Simulation summary

According to r²SCAN+rVV10, monoclinic gadolinium silver bromide (GdAg3Br6) (space group #5) has a formation enthalpy of -1.08 eV/atom.
At the r²SCAN level, rhombohedral aluminum hafnium oxide (Al31HfO48) (space group #146) shows a formation enthalpy of -3.27 eV/atom.
According to r²SCAN, Zr2S (space group P63/mmc) has a formation enthalpy of -1.23 eV/atom.
According to r²SCAN, orthorhombic lanthanum tin oxide (LaSnO) (space group #63) has a formation enthalpy of -2.31 eV/atom.
According to r²SCAN, Hf5Pb3 (space group P63/mcm) has a formation enthalpy of -0.12 eV/atom.
According to r²SCAN, Bi3AuSe2 (space group P-3m1) has a formation enthalpy of -0.20 eV/atom.
According to r²SCAN, triclinic magnesium mercury rhenium sulfide (Mg8Hg3ReS12) (space group #1) has a formation enthalpy of -1.03 eV/atom.
At the r²SCAN level, rhombohedral iron cobalt gallium silicide (Fe2Co4GaSi) (space group #166) shows a formation enthalpy of -0.35 eV/atom.
According to HSE06, monoclinic lithium trivanadate (space group #11) has a formation enthalpy of -2.36 eV/atom.
At the r²SCAN+rVV10 level, rhombohedral potassium yttrium telluride (KYTe2) (space group #166) shows a formation enthalpy of -1.67 eV/atom.
According to r²SCAN, orthorhombic intermetallic TiNb4Mo3 (space group #47) has a formation enthalpy of -0.09 eV/atom.
At the GGA-PBEsol level, cubic chromium nickel silicide (CrNi27Si26) (space group #221) shows a formation enthalpy of -0.39 eV/atom.